We ran r2SCAN on Zr2Ir4Zn3 (space group C2/m) and found that its EFG Vzz (Zr) is 6.99 ×10²¹ V/m², its asymmetry parameter η of the Zr EFG tensor is 0.29, its magnitude of the Zr quadrupole coupling constant is 29.7 MHz and its frequency of the uppermost Zr NQR line is 8.78 MHz.
When TaZn16 (space group Cmcm) is calculated with r2SCAN, the EFG Vzz (Ta) is -2.83 ×10²¹ V/m², the asymmetry parameter η of the Ta EFG tensor is 0.35, the magnitude of the Ta quadrupole coupling constant is 217 MHz and the frequency of the uppermost Ta NQR line is 45.9 MHz.